Q: What does rev-vdW-DF2 give for CPbSiSn [Pmm2] (+1% uniaxial strain along [010])?
A: The DOS within ~0.2 eV of EF is 0.278 states/eV per atom, the average band velocity magnitude at EF is 8.671 10⁵ m/s and the uniaxial stress (tension positive) is 0.820 GPa.

Task: estimate the r²SCAN+rVV10 result for In₂STe [R-3m].
Answer: DOS within ~0.2 eV of EF 0.498 states/eV per atom and average band velocity magnitude at EF 6.793 10⁵ m/s

Q: What does DFT-PBEsol give for B2 LuAu [Pm-3m] (+1% biaxial strain in the (001) plane)?
A: The DOS within ~0.2 eV of EF is 0.486 states/eV per atom, the average band velocity magnitude at EF is 7.102 10⁵ m/s and the avg. in-plane stress (+ = tension) is 0.426 GPa.

Task: estimate the DFT-PBE result for Zr2CN [P4/mmm] (-2.4% biaxial strain in the (001) plane).
Answer: DOS within ~0.2 eV of EF 0.249 states/eV per atom, average band velocity magnitude at EF 8.059 10⁵ m/s, energy difference ΔE with respect to the unstrained lattice 27.84 meV atom⁻¹ and avg. in-plane stress (+ = tension) -15.55 GPa